DFT results

compound, symmetry, theory, result
AgAmBaS₃, C2/m, hybrid DFT (HSE06), calculated band gap 1.22 eV
Te₄V₃, C2/m, r2SCAN with spin–orbit coupling, magnetic anisotropy constant 0.86 MJ/m³; magnetic anisotropy energy 0.31 meV per magnetic atom; magnetic anisotropy field 4.5 T; magnetic hardness parameter 2.18; bound on the energy product 45 kJ/m³; spin magnetisation 0.48 T
AtBa₂C₂, C2/c, r2SCAN+rVV10, width of hyperbolic range 1.02 eV; mean interband ε2 from 800 to 2500 nm 4.3
InPd₆Sn, P4/mmm, DFT (r2SCAN), interband ε2 (0.5 eV) 40; interband ε2 (0.75 eV) 26; interband ε2 (1 eV) 25; interband ε2 (1.25 eV) 33; interband ε2 (1.5 eV) 43; interband ε2 (2 eV) 30